First-principles data

AlN, oxygen atom occupying a nitrogen lattice site next to a titanium atom occupying an aluminum lattice site, charge +1, spin 1/2, about Cs symmetry, nucleus: Al with 4 N at 1.88 to 1.89 Å, 3.23 Å from the atom with the most spin by HSE06 (remark: the isotropic part lacks core polarization) => principal ²⁷Al hyperfine value (smallest in size) 17.0 MHz, principal ²⁷Al hyperfine value (middle in size) 17.7 MHz, principal ²⁷Al hyperfine value (largest in size) 21.5 MHz
amorphous GaZnO_x (Ga/Zn = 2/1), O atom (bonded to 2 Ga at 1.78 to 1.81 Å), defect-free, quenched sample 4 by r²SCAN with semicore states (remark: such values missed their lab check; a learned potential made the glass) => quadrupole coupling C_Q of ¹⁷O -4.69 MHz
ordered Hf0.5Zr0.5O2 [Pc], gallium atom occupying a hafnium lattice site next to a tantalum atom occupying a hafnium lattice site, polar orthorhombic phase, Hf and Zr in alternate (001) planes, charge -1, spin 1/2, about C1 symmetry, nucleus: Zr with 7 O at 2.03 to 2.29 Å, 3.44 Å from the atom with the most spin by DD-PBE0 on HSE06 geometries (remark: hardly checked against measurements for such a metal; the isotropic part lacks core polarization) => axial ⁹¹Zr hyperfine coupling b (A∥ = a + 2b) -0.51 MHz
the reactant complex of the gas-phase ligand exchange Pt(CH2CHCH2)2 + Si2H6 → PtH(CH2CHCH2) + CH2CHCH2SiH2SiH3, singlet by PW6B95-D3(BJ)//ωB97X-D3(BJ) (remark: not checked against measurements) => enthalpy at 298 K relative to the separated reactants -38.2 kJ/mol
first transition state (TS1) for breaking the Si-N bond of the Si3N4 model cluster Si(OH)3-NHSi(NH2)3 with H3PO4 in water, 3 further explicit waters, etchant at 1 mol/L, associative path; at this point: Si-O forms by B3LYP-D4/C-PCM => Si-N distance (bond to the leaving group) 1.842 Å, magnitude of the imaginary frequency 147 cm-1, Si-O distance (forming bond) 2.230 Å, angle between the forming bond and the bond to the leaving group 79 degrees
N2O* → N2* + O* on EtCp-precovered Rh(111) (1.9 EtCp/nm²), 1.57 nm² cell by optB88-vdW//rev-vdW-DF2 (remark: the same calculation in rev-vdW-DF2 missed its lab check on clean surfaces' barriers; no saddle was found on the path; the clean surface's cell may differ in width) => energy of the proposed path's top less that on the clean surface, both relative to the gas -0.47 eV
cubic Cu [Fm-3m], atomic I_ads on the (111) face, unreconstructed, with the A step (close-packed, with a square microfacet), on the vicinal (557) surface with terraces 12.4 Å wide, one I per 7.6 Å of step, with I at the step, in an hcp hollow, bonded to 2 Cu of the step's edge and 1 Cu of the terrace by RPBE on rescaled PBEsol geometries (remark: not checked against measurements) => energy relative to its best terrace site -0.25 eV
hexagonal BN, aluminum atom occupying a boron lattice site next to boron on the nitrogen site, at the measured lattice, charge -1, spin 1/2, about Cs symmetry, nucleus: Al with 3 N at 1.77 to 2.05 Å and 1 B at 1.91 Å, part of the defect, 1.91 Å from the atom with the most spin by HSE06 => quadrupole coupling eQVzz/h of ²⁷Al 20.0 MHz, field-gradient asymmetry η 0.20, net spin on the atom (in its Voronoi cell) 0.122 electrons, net s spin on the atom (in its PAW sphere) 0.031 electrons, net p spin on the atom (in its PAW sphere) 0.057 electrons, net d spin on the atom (in its PAW sphere) 0.011 electrons
tetragonal ZrSiO4 [I4_1/amd], phosphorus atom occupying a silicon lattice site next to a vacant oxygen site, charge -3, atom: O with 1 P at 1.68 Å and 2 Zr at 2.16 to 2.36 Å, 1.5 Å from the defect by HSE06 ΔSCF on r²SCAN geometries (remark: such values missed their lab check) => core-level O 1s binding-energy shift (relative to the perfect crystal) -1.28 eV
Zn+Sn co-substituted GaN in the zinc blende structure (cation site fractions: Zn 16.7%, Sn 16.7%), stress-free, one quasi-random Ga32Zn8Sn8N48 cell by r²SCAN+rVV10 (remark: the same calculation in HSE06 missed its lab check) => theoretical band gap (counting any defect levels) 0.95 eV
α-cristobalite SiO2(101) surface with 4.9 single silanol groups per nm², band of the Si-O stretch of O bonded to Hf and Si (mixed with the Hf-O stretch of O bonded to Hf and Si; one mode per cell) at the reacting site before the step Hf-O-H* + ZnEt2 → Hf-O-ZnEt* + C2H6 (earlier: HfCl4 binds at O-H and loses Cl as HCl, then H2O replaces the grafted group's Cl with OH, releasing HCl (three times)), 1.6 nm² cell by PBEsol (remark: not checked against measurements; rough, from few k-points) => infrared intensity (per cell, summed over both in-plane directions) 31 km/mol
amorphous In-Zn oxide (In:Zn = 1:5), O atom (bonded to 2 In and 2 Zn; 3.02 Å from the defect) at interstitial H (charge -1; as H on metal; nearest metals Zn at 1.7 Å, In at 1.9 Å, In at 2.8 Å, Zn at 2.8 Å and Zn at 2.9 Å) by LAK on r²SCAN geometries (remark: such values missed their lab check; a learned potential made the glass; usually not the lowest form at this charge) => quadrupole coupling C_Q of ¹⁷O 2.04 MHz
gaseous NHiPr, name: isopropylaminyl radical by G0W0@ωB97X-D3(BJ)//ωB97X-D3(BJ) (remark: not checked against measurements) => binding energy of occupied level 13 (counted from the highest, with levels of like energy grouped) 24.2 eV, binding energy of occupied level 14 (counted from the highest, with levels of like energy grouped) 27.3 eV, binding energy of occupied level 15 (counted from the highest, with levels of like energy grouped) 28.1 eV
reactant complex of the gas-phase addition Mo((CH3)3CN)2Cl2 + BH3 → MoH(BH2NC(CH3)3)((CH3)3CN)Cl2, singlet by PBE0-D3(BJ)//ωB97X-D3(BJ) (remark: not checked against measurements) => enthalpy at 298 K relative to the separated reactants -85.7 kJ/mol
GaAs, arsenic on the gallium site next to a tin atom occupying a gallium lattice site, charge 0, spin 1/2, about Cs symmetry, nucleus: As with 3 Ga at 2.43 to 2.45 Å and 1 As at 2.51 Å, 2.51 Å from the atom with the most spin, mean of 2 alike by r²SCAN on HSE06 geometries (remark: the isotropic part lacks core polarization; in a test radical the isotropic part was over 25% off the all-electron value) => isotropic ⁷⁵As hyperfine coupling a 105 MHz, axial ⁷⁵As hyperfine coupling b (A∥ = a + 2b) 30.2 MHz
amorphous mixed oxide of indium, gallium and zinc in the atomic proportions 3:1:1, O atom (neighbours Zn at 2.12 Å (which has 4 O), In at 2.12 Å (4 O), In at 2.14 Å (4 O), In at 2.18 Å (6 O); 1.92 Å from the defect) at an O vacancy holding one H (charge +1; as H on metal; the missing O was bonded to 3 In and 1 Zn; nearest metals In at 2.1 Å, In at 2.2 Å, Zn at 2.2 Å, In at 2.4 Å and Ga at 2.9 Å) by r²SCAN ΔSCF (remark: not checked against measurements; a learned potential made the glass; without the cell's charged background, about 0.2 eV higher per unit of positive charge) => core-level O 1s binding-energy shift (relative to its element's mean in the defect-free film) -0.05 eV